Computed values

crystal; case; method; remark; adsorption energy, negative when adsorption is favourable [eV]
H2S adsorbed on bare W(110); coverage 0.88 per nm², intact; RPBE; "the same calculation in r2SCAN+rVV10 missed its lab check; at best metastable, as a reacted form is lower in r2SCAN+rVV10"; -0.66